We ran r²SCAN on HSE06 geometries on a boron-on-germanium substitution (B_Ge) in α-quartz germanium(IV) oxide (P3121, #152) (charge 0, spin 1/2, about C1 symmetry, nucleus: B with 3 O at 1.37 to 1.38 Å, part of the defect, 2.53 Å from the atom with the most spin) and found that its quadrupole coupling eQVzz/h of ¹¹B is 3.34 MHz and its net spin on the atom (in its Voronoi cell) is -0.002 electrons. When a nitrogen-on-oxygen substitution paired with a boron-on-silicon substitution (N_O–B_Si) in α-quartz silicon(IV) oxide (P3221, #154) (charge +1, spin 1/2, about C1 symmetry, nucleus: B with 2 O at 1.32 to 1.33 Å and 1 N at 1.54 Å, part of the defect, 1.54 Å from the atom with the most spin) is calculated with r²SCAN on HSE06 geometries, the quadrupole coupling eQVzz/h of ¹¹B is 3.53 MHz and the net spin on the atom (in its Voronoi cell) is -0.008 electrons. When a carbon-on-nitrogen substitution (C_N) in zincblende boron nitride (charge 0, spin 1/2, about C3v symmetry, nucleus: B with 4 N at 1.56 to 1.58 Å, 4.03 Å from the atom with the most spin, mean of 3 alike) is calculated with HSE06, the quadrupole coupling eQVzz/h of ¹¹B is 0.28 MHz, the field-gradient asymmetry η is 0.23, the net spin on the atom (in its Voronoi cell) is 0.011 electrons, the net s spin on the atom (in its PAW sphere) is 0.001 electrons and the net p spin on the atom (in its PAW sphere) is 0.009 electrons. We ran HSE06 on a carbon-on-silicon substitution paired with a boron-on-silicon substitution (C_Si–B_Si) in beta-trisilicon tetranitride (charge 0, spin 1/2, about C1 symmetry, nucleus: B with 4 N at 1.56 to 1.80 Å, part of the defect, 4.08 Å from the atom with the most spin) and found that its quadrupole coupling eQVzz/h of ¹¹B is 1.61 MHz, its field-gradient asymmetry η is 0.12 and its net spin on the atom (in its Voronoi cell) is 0.000 electrons. When a boron interstitial defect (B_i) in zincblende Si0.5Ge0.5 (F-43m, #216) (an ordered alloy, charge 0, spin 1/2, about Cs symmetry, nucleus: B with 2 Si at 1.95 to 1.96 Å and 1 Ge at 1.98 Å, part of the defect, 1.98 Å from the atom with the most spin) is calculated with DD-PBE0 on HSE06 geometries (remark: this charge is never the stable one), the quadrupole coupling eQVzz/h of ¹¹B is 4.43 MHz and the net spin on the atom (in its Voronoi cell) is 0.015 electrons. We ran r²SCAN on HSE06 geometries on a hydrogen interstitial defect paired with a boron-on-carbon substitution (H_i–B_C) in 4H-carborundum (4H polytype, charge -1, spin 1/2, on the quasi-cubic site of C, about Cs symmetry, nucleus: B with 1 H at 1.31 Å and 4 Si at 1.93 to 1.99 Å, part of the defect, 1.31 Å from the atom with the most spin) (remark: this charge is never the stable one) and found that its quadrupole coupling eQVzz/h of ¹¹B is 1.16 MHz and its net spin on the atom (in its Voronoi cell) is 0.079 electrons. When a boron-on-hafnium substitution (B_Hf) in monoclinic hafnium(IV) oxide (P21/c, #14) (charge 0, spin 1/2, about C1 symmetry, nucleus: B with 3 O at 1.37 to 1.40 Å and 1 Hf at 2.54 Å, part of the defect, 3.39 Å from the atom with the most spin) is calculated with r²SCAN on HSE06 geometries, the quadrupole coupling eQVzz/h of ¹¹B is 3.45 MHz and the net spin on the atom (in its Voronoi cell) is 0.000 electrons. We ran r²SCAN on HSE06 geometries on a missing nitrogen atom paired with a boron-on-silicon substitution (V_N–B_Si) in sinoite (disilicon dinitride oxide) (charge -1, spin 1/2, about C1 symmetry, nucleus: B with 1 O at 1.42 Å and 2 N at 1.50 to 1.54 Å, part of the defect and with the most spin) (remark: this charge is never the stable one) and found that its quadrupole coupling eQVzz/h of ¹¹B is 1.72 MHz and its net spin on the atom (in its Voronoi cell) is 0.290 electrons. When a missing aluminum atom paired with a boron-on-aluminum substitution (V_Al–B_Al) in wurtzite aluminium nitride (charge -2, spin 1/2, about C1 symmetry, nucleus: B with 4 N at 1.59 to 1.68 Å, part of the defect, 1.59 Å from the atom with the most spin) is calculated with HSE06, the quadrupole coupling eQVzz/h of ¹¹B is 0.39 MHz, the field-gradient asymmetry η is 0.82, the net spin on the atom (in its Voronoi cell) is -0.012 electrons, the net s spin on the atom (in its PAW sphere) is -0.005 electrons and the net p spin on the atom (in its PAW sphere) is -0.016 electrons. When B on Si's site next to interstitial C in diamond cubic Si (Fd-3m) (charge 0, spin 1/2, about C2v symmetry, nucleus: B with 1 C at 1.47 Å and 2 Si at 2.04 Å, part of the defect, 1.47 Å from the atom with the most spin) is calculated with HSE06, the quadrupole coupling eQVzz/h of ¹¹B is 4.87 MHz, the field-gradient asymmetry η is 0.40, the net spin on the atom (in its Voronoi cell) is 0.003 electrons, the net s spin on the atom (in its PAW sphere) is -0.006 electrons and the net p spin on the atom (in its PAW sphere) is -0.013 electrons. When a boron-on-silicon substitution (B_Si) in hafnon (hafnium(IV) silicate) (charge 0, spin 1/2, about Cs symmetry, nucleus: B with 4 O at 1.45 to 1.63 Å, part of the defect, 1.63 Å from the atom with the most spin) is calculated with r²SCAN on HSE06 geometries, the quadrupole coupling eQVzz/h of ¹¹B is 1.61 MHz and the net spin on the atom (in its Voronoi cell) is -0.017 electrons.